Calculated properties

With r2SCANh, we obtain for AgHg2BS4 (space group Pmn2_1, no. 31) a calculated least direct gap of 1.60 eV, a calculated band gap with spin-orbit coupling of 1.59 eV, a density of 6.49 g/cm³ and an energy above competing phases of 27 meV/atom.